DFT results

Within hybrid DFT (HSE06), In$_2$SiO$_5$ (Pnnm, #58) is found to have a computed least direct gap of 3.96 eV and a computed band gap with spin-orbit coupling of 3.84 eV.